Simulation summary

Au5In in R32 was studied in OFR2, where its DOS near E_F (about ±0.4 eV) equals 0.300 states/eV per atom.